Simulation summary

[r²SCAN] TaNiP (Pnma, no. 62), (100) face, 6.0 Å thick layer: theoretical energy band gap = 0.0 eV
[HSE06] CaLaNiCu (Amm2, no. 38), (010) face, 5.9 Å thick layer: theoretical energy band gap = 0.0 eV
[HISS] TaNb2Ru5 (Pbam, no. 55), (100) face, 5.4 Å thick layer: theoretical energy band gap = 0.0 eV
[HSE06] Cd3Hg2S5 (Imm2, no. 44), (010) face, 10.3 Å thick layer: theoretical energy band gap = 2.2 eV
[PBEsol] RaAg2SnSe4 (I222, no. 23) (remark: doubtful: the gap is so narrow that the bands may be crossed or inverted): theoretical energy band gap = 0.1 eV
[HSE06] Mg2ZrTiO6 (R3, no. 146): theoretical energy band gap = 5.4 eV
[PBEsol] Nb5Ru3 (P4/mmm, no. 123), (110) face, 9.0 Å thick layer: theoretical energy band gap = 0.0 eV
[r2SCAN+rVV10] V11Cr (Cmmm, no. 65): theoretical energy band gap = 0.0 eV
[HSEsol] MgBrAt (C2/m, no. 12): theoretical energy band gap = 3.4 eV
[HSE06] WSeO6 (P312, no. 149): theoretical energy band gap = 2.8 eV
[rVV10] TaNb2Ge2 (P4/mbm): theoretical energy band gap = 0.0 eV
[r²SCAN] Ca, (0001) film, about 13 Å thick, with La for the outermost Ca: theoretical energy band gap = 0.0 eV